Crystal & System & Method & Remark & Longitudinal sound speed along c at open circuit [km/s] \\
\hline
GaN (wurtzite), Li content 2.08% and Ti content 4.17% of cation sites & stress-free, Ga$_{45}$Ti$_{2}$LiN$_{48}$ SQS supercell, one configuration & r²SCAN & not checked against measurements & 7.98 \\